Calculated properties

Compound; Symmetry; Case; Functional; Remark; Result
amorphous Ga2O3; -; "O atom (bonded to 3 Ga; 2.76 Å from the defect) (the lower in coupling of 2 such) at an O vacancy holding one H (charge +1; as H on metal; the missing O was bonded to 3 Ga; nearest metals Ga at 1.9 Å, Ga at 2.2 Å, Ga at 2.6 Å, Ga at 2.7 Å and Ga at 2.9 Å)"; HSE06 on r2SCAN geometries; "such values missed their lab check; a learned potential made the glass"; ¹⁷O quadrupole coupling C_Q (eQV_zz/h) 4.76 MHz
CF2 adsorbed on α-cristobalite SiO2(101) with 4.9 NH2 per nm²; -; coverage 0.61 per nm², intact; HSE06-D3//r2SCAN+rVV10; "not checked against measurements; the surface is metastable, as it has a lower form; at best metastable, as a reacted form is lower in r2SCAN+rVV10"; adsorption energy (negative if bound) -0.58 eV
Cl dopant at the O site of amorphous In-Zn-O with cation ratio In:Zn = 1:2; -; -; DD-PBE0; "a learned potential made the glass; not checked against measurements; the sites that gave a value needn't be typical"; standard deviation σ of the site-resolved reaction energies for filling oxygen vacancies of charge +2 from ½Cl2 to give defects of charge +1 with the Fermi level at the bottom of the conduction band 0.97 eV
zinc-blende gallium arsenide; -; complex formed by Ga on the As site and As-site N, charge -1, spin 1/2, about C1 symmetry, nucleus: As with 4 Ga at 2.45 to 2.50 Å, 4.0 Å from the atom with the most spin; HSE06; -; "quadrupole coupling constant e²qQ/h of ⁷⁵As -15.6 MHz; asymmetry of the EFG tensor 0.76; spin density integrated over the atom's Voronoi cell 0.051 electrons; PAW-sphere s spin population of the atom 0.003 electrons; Np↑ − Np↓ in the atom's PAW sphere 0.027 electrons"
Ce-doped tetragonal ZrO2 (P42/nmc) with 12.5% of the cation sites substituted; -; film constrained in plane to the (111) net of the polar phase, biaxially strained by -2%, own lowest-energy orientation, alloy modeled by one Zr28Ce4O64 SQS; r2SCAN+rVV10; this method missed its lab check; film energy relative to the polar orthorhombic phase (Pca2_1) film -9.5 meV per formula unit
O/Ir(111) at θ = 1/4 ML, fcc hollow sites, (2×2); -; "band of the C-H stretch of CH2 bonded to two C (the 2nd highest in wavenumber of 3 such; one mode per cell) at the reacting site after the step Ru(EtCp)2 → C14H17Ru* + H* (Ru(EtCp)2 dissociates at a C-H bond of an ethyl's CH3), supercell cross-section 1.0 nm²"; PBEsol; "such values missed their lab check in r2SCAN+rVV10; the product may have lower forms"; harmonic frequency 2652 cm⁻¹
zinc-blende ZnS; F-43m; interstitial Pt, in the growth that favours it most, with chemical potentials relative to the elements of -0.2 eV for Pt; r2SCAN with HSE06 band edges; "a lower state may be missing; not checked against measurements"; "E_form at the VBM (q = +2) 1.44 eV; E_form at the VBM (q = +1) 1.80 eV; E_form at the VBM (q = 0) 2.66 eV; formation energy for EF in the middle of the band gap 2.66 eV"
amorphous Ga-Zn oxide (Ga:Zn = 1:1); -; nearest metal to an H on metal at an O vacancy holding two H (charge 0); LAK on r2SCAN geometries; "such values missed their lab check; a learned potential made the glass; some sites include a lasting rearrangement of the glass"; "average magnitude of C_Q(⁶⁷Zn) over 7 such Zn sites 19.8 MHz; ⁶⁷Zn C_Q magnitude (min of 7 Zn sites) 11.3 MHz; ⁶⁷Zn NMR quadrupolar coupling magnitude abs(C_Q), highest of 7 Zn sites 31.0 MHz; site-to-site variation in the absolute ⁶⁷Zn quadrupole coupling constant C_Q (1σ, 7 zinc sites) 6.1 MHz; mean absolute ⁷¹Ga NQCC (C_Q) across 9 sites where that atom is Ga 19.9 MHz; ⁷¹Ga QCC magnitude (C_Q), min. of 9 sites where the metal is Ga 8.8 MHz"
amorphous Ga-Zn oxide (Ga:Zn = 2:1); -; "O atom (neighbours Ga at 1.82 Å (which has 4 O), Zn at 1.92 Å (4 O), Zn at 1.94 Å (5 O); 2.74 Å from the defect) at interstitial H (charge -1; as H on metal; nearest metals Ga at 1.6 Å, Ga at 2.7 Å, Zn at 2.8 Å, Zn at 3.0 Å and Ga at 3.0 Å)"; LAK ΔSCF on r2SCAN geometries; "not checked against measurements; a learned potential made the glass; usually not the lowest form at this charge; includes a lasting rearrangement of the glass; without the cell's charged background, about 0.2 eV higher per unit of positive charge"; O 1s XPS binding energy shift vs. the mean over O atoms in the defect-free film -0.91 eV
bare TiC(100) surface; -; ordered monolayer of the thiol C8H18S (R-SH → RS* + ½ H2, R = octyl), grafting density 5.36 molecules/nm², 1 per simulation cell; r2SCAN+rVV10 on rev-vdW-DF2 geometries; "this kind of calculation missed its lab check; such changes were mostly too negative"; Φ_coated − Φ_uncoated -2.21 eV
amorphous oxide with a metal composition of In:Ga:Zn = 1:1:2; -; "O atom (neighbours Zn at 1.92 Å (which has 4 O), Zn at 1.96 Å (3 O), Zn at 1.98 Å (3 O), In at 2.20 Å (5 O); 2.82 Å from the defect) at an O vacancy holding two H (charge 0; as two H on metals; the missing O was bonded to 1 Ga and 2 Zn; nearest metals Ga at 1.9 Å, Zn at 1.9 Å, Zn at 2.1 Å, Zn at 3.1 Å and Ga at 3.3 Å)"; HSE06 ΔSCF on r2SCAN geometries; "not checked against measurements; a learned potential made the glass"; O 1s XPS binding energy shift vs. the mean over O atoms in the defect-free film 0.15 eV
amorphous InGaZnO4; -; reaction Ga-O + H2O → Ga-OH + H-O of one molecule with one Ga-O bond, at one 1.87 Å bond picked as typical, with the attacked Ga bonded to 5 O, and the leaving O to 1 Ga, 2 Zn and 1 In at angles of 103°, 106° and 131° to the bond; r2SCAN+rVV10; "not checked against measurements; a learned potential made the glass; other bonds change too; the search is unsure in glasses with a metal"; E(pre-reaction complex) − E(empty glass) − E(free molecule) -0.32 eV
SiH(NMe2)3 adsorbed on fluorinated anatase TiO2(101), with 5.2 terminal F and 5.2 bridging F per nm²; -; molecular adsorption, coverage 0.86 nm⁻²; r2SCAN+rVV10; "the gap nearly closes, so it's sensitive to the cell and method; at best metastable, as a reacted form is lower in r2SCAN+rVV10"; "deformation energy of the surface 0.25 eV; adsorbate contribution to the deformation energy 0.12 eV; interaction energy of the deformed adsorbate and surface -1.43 eV; nonlocal dispersion contribution to the adsorption energy -0.48 eV"
zircon (ZrSiO4); -; complex formed by Zr-site La and interstitial H, charge -1, spin 1/2, about C1 symmetry, nucleus: Zr with 8 O at 2.15 to 2.36 Å, with the most spin; r2SCAN on HSE06 geometries; this charge is never the stable one; spin density integrated over the atom's Voronoi cell 0.652 electrons
the reactant complex of the gas-phase protolysis Nb(N(CH3)2)5 + HCOOH → Nb(N(CH3)2)4(HCOO) + HN(CH3)2; -; singlet; ωB97X-D3(BJ); -; "H–N distance (bond formed in the reaction) 1.57 Å; bond order (Mayer) of the H–N bond formed on going from reactants to products 0.19"
cubic yttrium oxide; -; Y-site Ni, Y site in a shell of 6 O, mean radius 2.28 Å, charge states -1 and -2 with net moments of 2 μB and 1 μB respectively, the -1 state being metastable; HISS; "the host also self-traps holes; such values missed their lab check"; Eem for hole capture at q = -2 (vertical, if radiative) 3.46 eV
a 2-atom Pt cluster on bare RuO2(110); -; unreacted with the surface; r2SCAN+rVV10; "this method missed its lab check; the slab's magnetism may be an artefact; the heaped form may be barely stable, or a saddle"; heaped or upright form energy, taken relative to the flat-lying form 1.77 eV
Rh(hfac)(CO)2 adsorbed on Rh(211) precovered with 1.1 hfac per nm²; -; 1.78 nm² cell, hfac: hexafluoroacetylacetonate; rev-vdW-DF2; "this method missed its lab check on clean surfaces; it binds differently on the clean surface"; change in adsorbate binding energy from the clean surface (positive = weakened, negative = strengthened) 0.55 eV
amorphous In-Zn oxide (In:Zn = 1:3); -; "In atom (bonded to 5 O; 3.69 Å from the defect) (the higher in coupling of 2 such) at an O vacancy with one H 3.9 Å away (charge -1; as H on metal; the missing O was bonded to 1 In and 3 Zn; the metals nearest to the vacant site are Zn at 1.5 Å, Zn at 1.7 Å, Zn at 1.8 Å, Zn at 2.6 Å and Zn at 2.9 Å)"; HSE06 on r2SCAN geometries; "such values missed their lab check, which had only other elements; a learned potential made the glass; metals trap two of the electrons, and in HSE06 such forms are almost never as stable as charge +1"; ¹¹⁵In quadrupolar coupling constant C_Q 290 MHz
O substituting for N at the Σ7 (21-30) twin boundary in WC-type TaN; -; Γ = 1/0.90 atoms/nm²; PBEsol; not checked against measurements; E_seg at the most stable segregation site, relative to a substitutional site in bulk TaN (negative if bound) -1.25 eV
Cl diffusion along the coincidence interface of W(001) with TiN(001); -; 8:9 heterointerface supercell, azimuthal angle 45°, misfit strain of -0.2% and -0.2% accommodated in TiN; PBEsol; "the same calculation in r2SCAN missed its lab check; an idealized interface"; Q ∥ [010] (incl. any defect formation) 2.77 eV
O vacancy filled by one H in amorphous Ga-Sn-Zn oxide, Ga:Sn:Zn atomic ratio 1:2:4; -; site-averaged, EF at the CBM, relative to ½O2 and ½H2; HSE06 (relaxed in HSE06); "a learned potential made the glass; not checked against measurements; some of its traps are shallow in r2SCAN, and may ionise in a larger cell; at some sites another trap is over 1 eV lower"; E_f (q = -1) 3.82 eV
TiN(100) surface with one top-plane N atom replaced by Cu; -; optimized geometry has Cu off its nominal site; BEEF-vdW on rescaled rev-vdW-DF2 geometries; "the same calculation in rev-vdW-DF2 missed its lab check on pure metals; reference state: run without spin, though it may be magnetic"; ΔE_seg (this site minus the equivalent site at 4.3 Å depth) -2.92 eV
CH3CCH* → CH2CCH* + H* on Al/Cu-terminated η2-CuAl(001) (axes b < c < a); -; -; RPBE//rev-vdW-DF2; not checked against measurements; reaction energy with each species adsorbed separately 0.55 eV
am-In2O3; -; "O atom (bonded to 4 In; 2.66 Å from the defect) at interstitial H (charge -1; as H on metal; nearest metals In at 1.9 Å, In at 2.1 Å, In at 2.9 Å, In at 3.3 Å and In at 3.4 Å)"; HSE06 on r2SCAN geometries; "such values missed their lab check; a learned potential made the glass; usually not the lowest form at this charge"; ¹⁷O quadrupole coupling C_Q (eQV_zz/h) 2.15 MHz
H/Si0.5Ge0.5(100)-(2×1) at a coverage of one H on each dimer atom; -; etch step (*Ge)(*GeH)(*Si)SiH + F2(g) → (*Ge)(*GeH)SiHF + *SiF (F2 breaking the Si-Si back bond), Si site with initial bond lengths Si–H 1.49 Å, Si–Si 2.36 Å, Si–Ge 2.40 and 2.45 Å, cleavage of the 2.36 Å bond, 1.22 nm² surface cell; r2SCAN+rVV10; "not checked against measurements; one random arrangement of the alloy"; reaction energy from separated reactants to product -7.07 eV
wurtzite zinc oxide; -; O-site As, net magnetization 1 μB (q = +2), 2 μB (q = +1), metastable geometry for q = +2; HSE06; "one charge is never the lowest (negative U); a lower electronic state was found; such energies were too low in their lab check"; "vertical luminescence energy for conduction-band electron capture, initial defect charge +2 1.59 eV; Franck-Condon photoionization energy for hole release from charge +2 0.96 eV"
gaseous CoCp(CO)(NH3); -; name: ammine(carbonyl)(cyclopentadienyl)cobalt; binary-encounter-Bethe (BEB) theory on Hartree-Fock orbitals with an ωB97M-V threshold; "not checked against measurements; a ground state's spin is unsure"; "Maxwellian-averaged ionization rate coefficient at an electron temperature of 2 eV 1.6e-15 m³/s; Maxwellian-averaged ionization rate coefficient at an electron temperature of 3 eV 7.6e-15 m³/s; Maxwellian-averaged ionization rate coefficient at an electron temperature of 5 eV 3.4e-14 m³/s"
HCOOH* dissociation to HCO* + OH* on Ru(0001) with 1.9 chd/nm² preadsorbed; -; 1.59 nm² cell, chd: 1,3-cyclohexadiene; harmonic transition-state theory on rev-vdW-DF2; "this method missed its lab check on clean surfaces' barriers; an adsorbed state may be short-lived"; lg(k_rev/s⁻¹) at 300 °C, site-normalised, unit coverages 4.8
gas-phase dissociation Ru(CO)(tBu-dad) → Ru(tBu-dad) + CO; -; tBu-dad: 1,4-di-tert-butyl-1,4-diazabutadiene; r2SCAN-D4//ωB97X-D3(BJ); "not checked against measurements; a ground state's spin is unsure"; bond cleavage energy at 0 K 2.71 eV
amorphous In-Ga oxide (In:Ga = 2:1); -; "O atom (bonded to 2 In and 2 Ga; to 3 In and 2 Ga without the defect; 3.50 Å from the defect) at an O vacancy holding one H (charge +1; as H on metal; the missing O was bonded to 2 In and 2 Ga; nearest metals Ga at 1.8 Å, Ga at 2.6 Å, In at 2.7 Å, Ga at 3.5 Å and Ga at 3.5 Å)"; HSE06 on r2SCAN geometries; "such values missed their lab check; a learned potential made the glass; includes a lasting rearrangement of the glass"; ¹⁷O quadrupole coupling C_Q (eQV_zz/h) -3.91 MHz
gas-phase protolysis YCp3 + HCOOH → Y(HCOO)Cp2 + CpH; -; -; transition-state theory with Eckart tunneling on ωB97M-V//ωB97X-D3(BJ); "this method missed its lab check on rates; overstated, as the saddle lies below the reactants"; "log₁₀ reaction probability per collision (100 °C, high-pressure limit) -2.1; log₁₀ reaction probability per collision (200 °C, high-pressure limit) -2.7; log₁₀ reaction probability per collision (300 °C, high-pressure limit) -3.1; log₁₀ reaction probability per collision (400 °C, high-pressure limit) -3.4"